{"formula": "Al1 O4 Ru1", "sg": "I41md", "xc": "r2SCAN", "density [g/cm³]": 5.44, "energy above competing phases [meV/atom]": -11, "cohesive energy [eV/atom]": 5.53}
{"formula": "Bi1 Cs2 Sb2 Tl1", "sg": "Cm", "xc": "r²SCAN+rVV10", "density [g/cm³]": 6.35, "energy above competing phases [meV/atom]": -4, "cohesive energy [eV/atom]": 2.44}
{"formula": "Br7 Cl10 P1", "sg": "R3", "xc": "r²SCAN+D3", "density [g/cm³]": 2.93}
{"formula": "Mn2Ni4AlGe", "sg": "P4/mmm", "xc": "r2SCAN", "density [g/cm³]": 7.70, "energy above competing phases [meV/atom]": 11, "cohesive energy [eV/atom]": 4.46, "states at Fermi level [per eV per atom]": 0.60}